DFT results

According to r2SCAN+rVV10, the reaction Si-O + HBr → Si-Br + H-O of one molecule with one Si-O bond in ordinary-density a-SiO2 constructed with a bond-switching algorithm (one bond chosen for product stability, 1.63 Å long, coordination 4 O at the attacked Si and 2 Si at the leaving O, angle at that O 133°) (remark: the glass is a bond-switching model) has a zero-point contribution to the precursor-state energy (referenced to the gas-phase molecule and pristine glass) of 0.04 eV and a change in zero-point energy on reaction (from the free molecule and the empty glass) of 0.13 eV.

According to r2SCAN+rVV10, the reaction Si-H + NH3 → Si-NH2 + H2 of one molecule with one Si-H bond in silicon-rich amorphous SiN:H containing 13 at.% hydrogen (modeled as Si52N56H16) (cleavage of one 1.48 Å bond chosen for a low-lying transition state, between an attacked Si bonded to 1 H and 3 N and a leaving H bonded to 1 Si) (remark: the glass is a bond-switching model; other bonds change too) has a zero-point contribution to the precursor-state energy (referenced to the gas-phase molecule and pristine glass) of 0.14 eV.